Ir2Si3 (space group P-3m1) / DFT-HSE06 / calculated energy gap: 0.00 eV